At the r²SCAN+rVV10 level, C10H11BrClNO3 [P21] shows a compression modulus of 16 GPa.